Computed values

Q: What does r2SCAN + T-matrix and Boltzmann transport give for substitutional molybdenum in c-Si (defect charge -1, spin moment 1 μB, 1×10²⁰ defects per cm³, phonon-electron scattering not included) (remark: this method missed its lab check on dopants that give free carriers; leaves out scattering by the defect's spin or reorientation; sensitive to a small gap between the defect's levels)?
A: The kL (T = 300 K, boundary scattering length 20 nm) is 12.9 W/m-K, the kL (T = 300 K, boundary scattering length 100 nm) is 24.0 W/m-K and the kL (T = 300 K, boundary scattering length 1000 nm) is 37.1 W/m-K.

Task: estimate the DD-PBE0 on HSE06 geometries result for the complex formed by lanthanum incorporated on the hafnium sublattice and lanthanum incorporated on the hafnium sublattice in o-HfO2 (Pca2_1) (charge -1, spin 1/2, about C1 symmetry, nucleus: O with 2 Hf at 1.99 to 2.13 Å, 1 O at 2.25 Å and 1 La at 2.58 Å, 2.25 Å from the atom with the most spin) (remark: this charge is never the stable one; the defect's images may have set the spin's place; the electron may be partly the host's own).
Answer: isotropic hyperfine parameter a for ¹⁷O -45.3 MHz, ¹⁷O dipolar hyperfine coupling T (A∥ = a_iso + 2T) -67.8 MHz, eQV_zz/h at the ¹⁷O nucleus -7.14 MHz and spin-up minus spin-down electron count in the atom's Voronoi cell 0.422 electrons

Task: estimate the DD-PBE0 on HSE06 geometries result for the complex formed by a germanium vacancy and substitutional gallium in α-Ge (at the measured lattice, charge 0, spin 1/2, about Cs symmetry, nucleus: Ge with 4 Ge at 2.45 to 2.46 Å, 6.29 Å from the atom with the most spin, mean of 2 alike) (remark: sensitive to the k-mesh).
Answer: spin-up minus spin-down electron count in the atom's Voronoi cell 0.018 electrons

Task: estimate the r2SCAN+rVV10 result for the etch step H(g) → H (on the site's neighbour N), with the surface's Si-N parted (the first reaction of H• near the Si-N back bond of (*N)2SiF2; once the site has reacted with 1 HF) on amorphous Si3N4 with 4.3 F and 4.3 NH per nm² (near the site: one N that starts bonded to Si at 1.72, Si at 1.74 and Si at 1.77 Å, 1.16 nm² cell) (remark: one patch of a glass that a learned potential made; one site of one small amorphous model; the surface is metastable, as it has a lower form).
Answer: ZPE(TS) − ZPE(adsorbed reactant) 0.08 eV, zero-point vibrational energy (ZPVE) contribution to the transition state energy relative to isolated reactants 0.11 eV and change in zero-point energy upon adsorption, before reaction 0.03 eV

Q: What does optB86b-vdW on r2SCAN geometries give for vacancy-assisted lithium migration in zirconium boride (ZrB2) (P6/mmm) (on the Zr sublattice, in a pair with one Zr vacancy) (remark: the same calculation in r2SCAN missed its lab check; may not be converged with the cell's size; a lower, disordered structure isn't counted)?
A: The activation energy of diffusion at a fixed vacancy concentration is 4.90 eV.

Q: What does r2SCAN+rVV10//rev-vdW-DF2 give for the reaction SiCl3* → SiCl2* + Cl* on Ni-terminated δ-Ni2Si(100) (axes b < a < c) precovered with 5.7 SiCl per nm² (lateral cell area: 1.05 nm²) (remark: not checked against measurements; the layer rearranges into a higher form than its reference, and a lower one may exist)?
A: The ΔrE for separately adsorbed species is -0.29 eV.

Task: estimate the PBEsol on HSE06 geometries result for the complex formed by nitrogen incorporated on the oxygen sublattice and nitrogen incorporated on the oxygen sublattice in zircon-type HfSiO4 (charge state -1, total spin 1/2, approximate point group C1) (remark: this charge is never the stable one).
Answer: total net spin on hafnium atoms 0.01 electrons, total net spin on nitrogen atoms 0.84 electrons, total net spin on oxygen atoms 0.13 electrons and total net spin on silicon atoms 0.02 electrons

Q: What does r2SCAN-D4//ωB97X-D3(BJ) give for e⁻ + LaCl3(py) → LaCl2(py)⁻ + Cl (gas-phase DEA) (py: pyridine) (remark: not checked against measurements)?
A: The thermochemical threshold Eth(0 K) is 3.22 eV.

Q: What does r2SCAN+rVV10//rev-vdW-DF2 give for the reaction SiI3CH3* → CH3* + SiI3* on Mo/Si-terminated tetragonal MoSi2(110) (remark: the same calculation in rev-vdW-DF2 missed its lab check; a much lower path may exist)?
A: The activation barrier relative to the adsorbed reactant is 1.98 eV and the Ea,app (from the gas-phase reactant) is -0.84 eV.

Q: What does HISS give for an O vacancy near the interface of amorphous Al2O3 on SnO(001) (6.1 Å into the amorphous Al2O3 from interface 2, at a site bonded to 3 Al) (remark: one site in one model; one charge is only metastable; not converged with the cell's size; a lower structure may be missing; the same calculation in HSE06 missed its lab check)?
A: The ε(+2/0) − E_VBM, SnO is 0.80 eV.

Q: What does DD-PBE0 on HSE06 geometries give for platinum incorporated on the gallium sublattice in 3C-GaP (charge +1, spin 1, about Cs symmetry, nucleus: Ga with 4 P at 2.35 to 2.38 Å, 3.86 Å from the atom with the most spin, mean of 2 alike) (remark: the ground state is unsure)?
A: The spin-up minus spin-down electron count in the atom's Voronoi cell is 0.026 electrons.

Task: estimate the optB88-vdW//rev-vdW-DF2 result for atomic I adsorbed on Si-terminated CoSi2(111) precovered with 9.0 Cl per nm² (1.12 nm² cell) (remark: the same calculation in rev-vdW-DF2 missed its lab check on clean surfaces; the surface itself rearranges; the layer rearranges into a higher form than its reference, and a lower one may exist; may include a further rebuilding of the surface).
Answer: surface binding energy of the adsorbate, Eb (negative if bound) -1.37 eV and shift in adsorption energy vs. the clean surface (positive if weaker) 1.09 eV

Task: estimate the r2SCAN result for GaP (F-43m) with Si on 1.56% of the Ga sites (3.9×10²⁰ cm⁻³) (periodic array of neutral dopants, at the undoped r2SCAN lattice, no spin-orbit coupling) (remark: not checked against measurements).
Answer: Fermi level relative to the conduction band minimum in the rigid-band model of the undoped host with the same number of electrons 0.141 eV and electronic density of states at EF from the undoped band structure, rigidly filled with the same number of conduction electrons 4.3e+21 per eV per cm³

Task: estimate the r2SCAN+rVV10 result for the reaction O-Cu(acac)* + N2H4 → O-Cu(NHNH2)* + Hacac (co-reactant's ligand exchange; following O-H* + Cu(acac)2 → O-Cu(acac)* + Hacac; the grafted Cu is bonded to one O of the surface) on α-cristobalite SiO2(101) with 4.9 single silanols per nm² (1.63 nm² cell).
Answer: R(Cu-N) in the transition-state geometry, new bond 1.85 angstrom, TS bond distance H-O, shorter of the two bonds formed in the reaction 0.98 angstrom, distance between H and O at the transition state, the longer of two bonds the reaction forms 0.99 angstrom, TS bond length of the N–H bond that is cleaved 1.89 angstrom, TS bond length of the O–H bond that is cleaved 1.72 angstrom and TS bond length of the shorter of the two Cu–O bonds that are cleaved 1.89 angstrom

Q: What does HSE06 on r2SCAN geometries give for a Zn atom (bonded to 4 O; 2.49 Å from the defect) at interstitial H (charge -1; as a hydroxyl; nearest metals Zn at 2.5 Å, In at 2.5 Å, Zn at 2.5 Å, Zn at 2.6 Å and In at 2.7 Å) in amorphous In-Ga-Zn-O (In:Ga:Zn = 2:1:3) (remark: such values missed their lab check; a learned potential made the glass; it may ionize in a larger cell; metals trap two of the electrons, and in HSE06 such forms are almost never as stable as charge +1)?
A: The QCC C_Q for Zn-67 is 23.6 MHz.

Task: estimate the HSE06-D3(BJ) on r2SCAN+rVV10 geometries result for one N2 molecule on free-standing pristine monolayer InSe (remark: r2SCAN+rVV10 missed its lab check on the few such cases measured).
Answer: physisorption energy (negative if bound) -0.123 eV and energy of the local minimum inside the opening referenced to the gas-phase species 2.61 eV

Q: What does r2SCAN give for an Al atom inserted into amorphous Ge2As3Se5 (charge q = +3, EF − E_VBM = Eg/2, mean of the per-cell minimum-energy sites) (remark: not checked against measurements; a learned potential made the glass; the guest binds to a flaw of the glass in some cells)?
A: The solution energy referenced to bulk Al is 0.58 eV and the solution energy with a gas-phase Al atom as reference is -3.01 eV.

Task: estimate the r2SCAN+rVV10 result for the reaction AsH3(g) + CH3* → AsH2* + CH4(g) (exchange with a surface group; the molecule's H atom bonds to the surface group's C atom, and the rest of the molecule stays on the surface) at a surface Al atom on otherwise clean (110)-oriented AlAs surface (adjacent As-H group, surface supercell of 1.36 nm²) (remark: not checked against measurements).
Answer: forward reaction barrier from the adsorbed state 0.89 eV, transition-state energy relative to the separated reactants -0.01 eV and reverse activation energy from the adsorbed products 1.01 eV

Q: What does optB86b-vdW give for a bilayer of H-MoSTe (S-Mo-Te from the bottom) sliding from AbA BaB to AbA CbC stacking (anion positions in capital letters, lowest atomic plane first) (remark: not checked against measurements; rough, as the gap is nearly or fully closed; sensitive to the choice of valence shells)?
A: The interlayer binding energy per unit area in the AbA BaB configuration is 26.74 meV Å⁻², the barrier to interlayer sliding (initial stacking AbA BaB) is 29.42 meV per unit cell, the area-normalised barrier to interlayer sliding from AbA BaB stacking is 3.048 meV Å⁻², the energy barrier Eb for sliding away from the AbA CbC registry is 5.00 meV per unit cell and the interlayer τ_max (sliding from AbA BaB) is 633 MPa.

Task: estimate the r2SCAN with half a core hole result for an O atom (neighbours Ga at 1.93 Å (which has 4 O), In at 2.13 Å (5 O), In at 2.27 Å (6 O), In at 2.29 Å (6 O)) in indium gallium oxide (amorphous, 3 In per 1 Ga) (pristine, quenched model 5, 1 eV broadening, energies calibrated against the measured ZnO peak) (remark: such values missed their lab check; a learned potential made the glass).
Answer: E_onset (O K-edge, σ = 0.25 Mb) 531.96 eV, O K-edge XAS centroid (528–548 eV) 538.49 eV, O K-edge NEXAFS peak position (1st of 2) 533.9 eV and O K-edge photoabsorption peak location (no. 2 of 2) 538.4 eV

Q: What does HSE06 on r2SCAN geometries give for an In atom (bonded to 4 O; to 5 O without the defect; 3.47 Å from the defect) at interstitial H (charge -1; as H on metal; nearest metals In at 1.8 Å, In at 2.0 Å, Ga at 2.7 Å, In at 3.5 Å and In at 3.6 Å) in indium gallium oxide (amorphous, 2 In per 1 Ga) (remark: such values missed their lab check, which had only other elements; a learned potential made the glass; usually not the lowest form at this charge; includes a lasting rearrangement of the glass)?
A: The ¹¹⁵In quadrupolar coupling constant C_Q is -315 MHz.

Q: What does PBEsol on rescaled r2SCAN geometries give for He trapped at a vacancy of Ti in TiAl (P4/mmm) (remark: not checked against measurements; run without spin, though r2SCAN would give the crystal moments)?
A: The log10 of the vacancy concentration per host atom required to trap 50% of the He at 100 °C is -31.2, the log10 of the vacancy concentration per host atom required to trap 50% of the He at 400 °C is -17.4 and the log10 of the vacancy concentration per host atom required to trap 50% of the He at 800 °C is -10.9.

Task: estimate the r2SCAN+rVV10 result for B1-phase AlN with Ga occupying 12.5% and Y occupying 12.5% of cation sites (0 GPa, Al36Ga6Y6N48 quasirandom supercell, single configuration).
Answer: effective coordination of Al atoms 5.7, average bond length of Al 2.051 angstrom, effective coordination of Y atoms 5.9, average bond length of Y 2.255 angstrom, effective coordination of Ga atoms 5.6 and average bond length of Ga 2.098 angstrom

Task: estimate the HSE06 ΔSCF on r2SCAN+rVV10 geometries result for a C atom (in C5HF6O2, which has no bond to the surface; bonded to 3 F and C; one of 2 alike) of reacted hexafluoroacetylacetone (enol) (split into C5HF6O2 (with no bond to the surface) and H (on N)) on NH2-terminated GaN(0001) with NH3 replacing NH2 on one in four of the top Ga atoms (adsorbed at an areal density of 0.95/nm²) (remark: its lab check passed, but had no case like this; the slab has an unscreened polarization field; the slab's own field lowers the top's lines by roughly 0.2 eV against the substrate's; other products may be lower).
Answer: EB(C 1s) (adsorbate-free surface E_vac = 0, calibrated to one experimental line) 296.32 eV

Task: estimate the optB88-vdW//rev-vdW-DF2 result for CHCCHCHCCH adsorbed on the Rh (100) facet (remark: the same calculation in rev-vdW-DF2 missed its lab check).
Answer: surface binding energy of the adsorbate, Eb (negative if bound) -6.30 eV and formation energy with CH4(g) and H2(g) as reference states 4.93 eV

Task: estimate the rev-vdW-DF2 result for BF3 adsorbed on bare Cu(100) (coverage 0.99 per nm², intact) (remark: the same calculation in r2SCAN+rVV10 missed its lab check).
Answer: adsorption energy, negative when adsorption is favourable -0.17 eV

Task: estimate the DD-PBE0 on HSE06 geometries result for Si on Ga's site next to a vacancy of As in zinc-blende GaAs (F-43m) (charge +1, spin 1/2, about Cs symmetry, nucleus: As with 4 Ga at 2.45 to 2.46 Å, 6.18 Å from the atom with the most spin, mean of 2 alike) (remark: this charge is never the stable one; the isotropic part lacks core polarization).
Answer: A_iso(⁷⁵As) 27.4 MHz and axial component T of the As-75 hyperfine tensor (A∥ = a_iso + 2T) 5.66 MHz

Q: What does HSE06 give for nickel incorporated on the aluminum sublattice in sapphire (Al2O3) (charge -2, spin 1/2, about C1 symmetry, nucleus: O with 3 Al at 1.79 to 1.88 Å and 1 Ni at 1.97 Å, 1.97 Å from the atom with the most spin)?
A: The spin-up minus spin-down p occupation in the atom's PAW sphere is 0.013 electrons.

Task: estimate the r2SCAN result for a Hf atom (bonded to 5 O at 1.94 to 2.25 Å and 1 H at 2.21 Å; bonded to the added H; 3.0 Å into the monoclinic HfO2(010) from the electrode's outer plane) at H on O's site (2.0 Å into the monoclinic HfO2(010) from the electrode's outer plane) in a stack of TiN(001)/m-HfO2(010)/TiN(001) stack with 3.7 extra O atoms per nm² (remark: one small model of the interface).
Answer: hafnium net charge from Bader partitioning of the ground-state density 2.66 e and electron gain on the core-hole atom in bands within about 1 eV of the Fermi level 0.41

Q: What does HSE06 give for the complex formed by oxygen incorporated on the nitrogen sublattice and antisite boron on the nitrogen sublattice in h-BN (at the measured lattice, charge 0, spin 1/2, about C1 symmetry, nucleus: N with 3 B at 1.44 to 1.45 Å, 3.25 Å from the atom with the most spin)?
A: The spin-up minus spin-down p occupation in the atom's PAW sphere is 0.009 electrons.

Task: estimate the RPBE//rev-vdW-DF2 result for the reaction WOF4(g) + 2 HCHO(g) → W(s) + CO2(g) + CO(g) + 4 HF(g) (remark: this method missed its lab check, putting depositions too far uphill).
Answer: ZPE-uncorrected reaction energy (electronic energies only) 2.08 eV, Gibbs reaction energy at 200 °C, all gases at 1 bar each 0.20 eV, Gibbs reaction energy at 300 °C, all gases at 1 bar each -0.18 eV and Gibbs reaction energy at 400 °C, all gases at 1 bar each -0.57 eV

Task: estimate the HSE06-D3(BJ) on r2SCAN+rVV10 geometries result for a bilayer of BiTeCl (Te-Bi-Cl from the bottom) in AbC CaB stacking (anion positions in capital letters, lowest atomic plane first) (remark: not checked against measurements).
Answer: potential step (top vacuum minus bottom vacuum) -2122.5 mV